Simulation summary

revPBE predicts that Sn4GeSi3 (R3m) (under +1% of biaxial strain in the (0001) plane) has a density of states within about 0.4 eV of the Fermi level of 0.190 states/eV per atom.
optB88-vdW gives Nb on the Zr site (Nb_Zr) (site 2 of 3) in TiZr₅N₆ (No. 187) (doped with 20% niobium) a density of states within about 0.4 eV of the Fermi level of 0.329 states/eV per atom.
DFT (PBE) predicts that PdNi₄(101̄1) (No. 166) (film 6.7 angstroms in thickness) has a density of states within about 0.2 eV of the Fermi level of 1.674 states/eV per atom, a spin polarisation near the Fermi level of -76.54 % and a largest spin moment on one atom of 0.857 μB.
PBEsol+D3(BJ) gives Li₄Mg₄As₃P (No. 215) a calculated band gap of 1.2 eV.
DFT (PBE) gives a (010) film of PtNiGeSi (about 12 Å thick, with Ru for the outermost Pt) a density of states at the Fermi level of 0.482 states/eV per atom.
DFT (r2SCAN) gives ilmenite-type zinc metagermanate(112̄0) (film 5.0 angstroms in thickness) an electron affinity of 4.7 eV.
DFT (PBE) gives TiGeSi (No. 22) (remark: doubtful: it includes the strain energy of another functional's geometry) an energy of formation of -0.4 eV per atom.
DFT (r2SCAN) gives SnPbSi₄C₃Ge₃ (No. 8) (remark: doubtful: the cell and its end members may not have kept one structure) an energy of mixing from Sn2Si4C3Ge3 and Pb2Si4C3Ge3 in the Cm structure of 55.77 meV/atom.
MACE-MPA-0+D3(BJ) (machine-learned potential) predicts that ordered Sc₀.₅In₀.₅N(112̄0) (No. 156) (film 3.6 angstroms in thickness) has a surface energy of 1.5 J/m².
HSE06@PBE gives a film, in (110) orientation, of lead(II) selenide (PbSe) (approximately 13 Å thick) a calculated smallest direct gap of 1.393 eV.
DFT (PBE) predicts that BeZnSe₂(110) (No. 122) (film 9.7 angstroms in thickness) has an electron affinity of 3.4 eV.
DFT-LDA predicts that HfZrSe₂Te₂ (No. 156) has a density of states within about 0.4 eV of the Fermi level of 0.253 states/eV per atom.